Calculated properties

compound, space group, case, functional, remark, result
NiAl, No. 221, "surface step with line direction [1-11] on the (110) plane, non-reconstructed (5 4 -1) vicinal slab, 1 ML step height, 10.5 Å terrace width", GGA-PBEsol, the same calculation in r2SCAN+rVV10 missed its lab check, step formation energy per period 699 meV; step formation energy per length 140.9 meV/Å
dissociation of adsorbed CH2CHCCH into adsorbed CH2CHCC and H on Mo/N-terminated β-Mo2N(001), -, -, RPBE//rev-vdW-DF2, the program warned about an electronic state, activation barrier from the adsorbed reactant 0.48 eV; energy of the transition state relative to the gas-phase reactant -1.73 eV
bare copper(111), -, "reaction [C2F3O2]* + Ru(tmm)(CO)3 → [C2F3O2]Ru(tmm)(CO)2* + CO (Ru(tmm)(CO)3 = tricarbonyl(trimethylenemethane)ruthenium) at a full inhibitor layer of CF3COOH (bound by CF3COOH → C2O2F3* + ½ H2; 6.1 per nm²), less one molecule per cell,, in-plane cell area 1.48 nm², pressure of the gas 10 Pa", transition-state theory on r2SCAN+rVV10, not checked against measurements; no saddle was found; the products lie above the transition state; with estimated vibrations, "log10 of the net rate per site in s⁻¹, ignoring competing reactions (150 °C) -18.5; log10 of the net rate per site in s⁻¹, ignoring competing reactions (250 °C) -15.0; log10 of the net rate per site in s⁻¹, ignoring competing reactions (350 °C) -12.7"
gaseous AlH2(iPr)⁻, -, "doublet, anion of: dihydrido(isopropyl)aluminium", ωB97X-D3(BJ), -, zero-point energy 2.834 eV